{"formula": "reaction of H2O2 with Al(OH)2(H2O)–OAl(OH)2(H2O) (model compound for Al2O3) in water that cleaves the Al–O linkage but not the reagent's O–O bond", "case": "3 additional explicit water molecules, 1 M etchant, pathway in which the metal first binds the incoming group", "xc": "LC-ωPBE-D3(BJ)/SMD//B3LYP-D4", "remark": "this method missed its lab check; the metal has fewer neighbors than in many solids, so may react far more easily than its film; the metal may hold too few waters; ωB97M-V's barriers on metals are below measured ones; forms with a further bridge, which can be much lower, were left out", "effective activation Gibbs energy at 25 °C (maximum rise above the lowest preceding minimum, reactants included) [kJ/mol]": 55.3, "log10 of the Eyring rate constant per bond (s⁻¹) at 25 °C and 1 M etchant": 3.1}
{"formula": "H2SO4-promoted Si–O hydrolysis in water of Si(CH3)3-OSiH3 (a cluster model of low-k organosilicate glass)", "case": "3 additional explicit water molecules, 1 M preassociated etchant, direct pathway without an adduct, not the lowest pathway found", "xc": "PBE0-D3(BJ)/SMD//B3LYP-D4", "remark": "this method missed its lab check", "effective activation Gibbs energy at 25 °C (maximum rise above the lowest preceding minimum, reactants included) [kJ/mol]": 98.6}
{"formula": "aqueous cleavage of the Ge-S bond of Ge(OH)3-SGeH3 (a cluster model of sulfur-passivated germanium) by H2O2 (keeping its O-O bond)", "case": "associative pathway, 3 additional explicit waters, etchant concentration 1 mol/L", "xc": "ωB97M-V/C-PCM//B3LYP-D4", "remark": "this method missed its lab check", "effective activation Gibbs energy at 25 °C (maximum rise above the lowest preceding minimum, reactants included) [kJ/mol]": 97.5, "log10 of the Eyring rate constant per bond (s⁻¹) at 25 °C and 1 M etchant": -4.3}
{"formula": "aqueous cleavage of the Si-Si bond of Si(SiH3)(CH3)(OH)-SiH3 (a cluster model of silicon with carbon) by HF2⁻", "case": "associative pathway, 3 additional explicit waters, etchant concentration 1 mol/L", "xc": "DLPNO-CCSD(T)/CBS//B3LYP-D4 plus ωB97M-V/SMD solvation", "remark": "this method missed its lab check", "effective activation Gibbs energy at 25 °C (maximum rise above the lowest preceding minimum, reactants included) [kJ/mol]": 73.8, "log10 of the Eyring rate constant per bond (s⁻¹) at 25 °C and 1 M etchant": -0.1}
{"formula": "aqueous cleavage of the Si-O bond of Si(OSi(OH)3)2(OH)-OSi(OH)3 (a cluster model of SiO2) by OH⁻", "case": "3 additional explicit H₂O, etchant at 1 mol L⁻¹, alternative pathway (associative) rather than the lowest found", "xc": "ωB97M-V/SMD//B3LYP-D4", "remark": "this method missed its lab check", "effective activation Gibbs energy at 25 °C (maximum rise above the lowest preceding minimum, reactants included) [kJ/mol]": 72.3}
{"formula": "the aqueous cleavage of the Sn-N bond of Sn(OH)3-NHSn(OH)3 (a cluster model of the oxidised surface of a nitride of Sn) by acid hydrolysis with H3O⁺", "case": "3 further explicit waters, etchant at 1 mol/L, hydrolysis", "xc": "ωB97M-V/SMD//B3LYP-D4", "remark": "this method missed its lab check; rough, as its top isn't a saddle; the metal has fewer neighbors than in many solids, so may react far more easily than its film; the metal may hold too few waters; ωB97M-V's barriers on metals are below measured ones; forms with a further bridge, which can be much lower, were left out", "effective activation Gibbs energy at 25 °C (maximum rise above the lowest preceding minimum, reactants included) [kJ/mol]": 54.6, "log10 of the Eyring rate constant per bond (s⁻¹) at 25 °C and 1 M etchant": 3.2}
{"formula": "acid attack by aqueous H3O⁺ on the silicon nitride model cluster Si(NH2)3-NH2 with hydrolysis of its Si–N bond", "case": "associative pathway, 3 additional explicit waters, etchant concentration 1 mol/L", "xc": "r²SCAN-D4/SMD//B3LYP-D4", "remark": "this method missed its lab check; ωB97M-V's Si-N barriers are far below those from measured etch rates", "effective activation Gibbs energy at 25 °C (maximum rise above the lowest preceding minimum, reactants included) [kJ/mol]": 41.2, "log10 of the Eyring rate constant per bond (s⁻¹) at 25 °C and 1 M etchant": 5.6}
{"formula": "aqueous cleavage of the Si-N bond of Si(OSi(OH)3)(OH)2-NHSiH3 (a cluster model of nitride with silica on it) by F⁻", "case": "associative pathway, 3 additional explicit waters, etchant concentration 1 mol/L", "xc": "LC-ωPBE-D3(BJ)/SMD//B3LYP-D4", "remark": "this method missed its lab check; ωB97M-V's Si-N barriers are far below those from measured etch rates", "effective activation Gibbs energy at 25 °C (maximum rise above the lowest preceding minimum, reactants included) [kJ/mol]": 60.6, "log10 of the Eyring rate constant per bond (s⁻¹) at 25 °C and 1 M etchant": 2.2}
{"formula": "the aqueous cleavage of the Si-O bond of Si(OH)3-OHf(OH)3 (a cluster model of a silicate of Hf) by HF", "case": "3 further explicit waters, etchant at 1 mol/L, associative path", "xc": "PBE0-D3(BJ)/SMD//B3LYP-D4", "remark": "this method missed its lab check; the metal has fewer neighbors than in many solids, so may react far more easily than its film; the metal may hold too few waters; forms with a further bridge, which can be much lower, were left out", "effective activation Gibbs energy at 25 °C (maximum rise above the lowest preceding minimum, reactants included) [kJ/mol]": 61.9, "log10 of the Eyring rate constant per bond (s⁻¹) at 25 °C and 1 M etchant": 2.0}
{"formula": "aqueous cleavage of the Sn-O bond of Sn(CH3)(OH)2-OSn(OH)2CH3 (a cluster model of a tin-oxo resist) by HF with H3O⁺", "case": "+3 explicit H2O, 1 M etchant in already associated form, alternative to the lowest route found, entering ligand binds the metal first", "xc": "r²SCAN-D4/SMD//B3LYP-D4", "remark": "this method missed its lab check; the metal has fewer neighbors than in many solids, so may react far more easily than its film; the metal may hold too few waters; ωB97M-V's barriers on metals are below measured ones; forms with a further bridge, which can be much lower, were left out", "effective activation Gibbs energy at 25 °C (maximum rise above the lowest preceding minimum, reactants included) [kJ/mol]": 50.9}
{"formula": "aqueous oxidation of the Si-Si bond of SiH(OSiH3)(SiH3)-SiH3 (a cluster model of silicon's native oxide) by HO2⁻", "case": "3 extra explicit H2O, [etchant] = 1 M, multistep oxidation pathway", "xc": "ωB97M-V/C-PCM//B3LYP-D4", "remark": "this method missed its lab check", "effective activation Gibbs energy at 25 °C (maximum rise above the lowest preceding minimum, reactants included) [kJ/mol]": 29.5, "log10 of the Eyring rate constant per bond (s⁻¹) at 25 °C and 1 M etchant": 7.6}
{"formula": "water-induced rupture of the Si–Si bond in the model SiGe cluster Si(GeH3)2(OH)-SiH3 in aqueous medium", "case": "neat H₂O, 3 added explicit H₂O, associative route other than the lowest-lying one located", "xc": "ωB97M-V/C-PCM//B3LYP-D4", "remark": "this method missed its lab check", "effective activation Gibbs energy at 25 °C (maximum rise above the lowest preceding minimum, reactants included) [kJ/mol]": 120.8}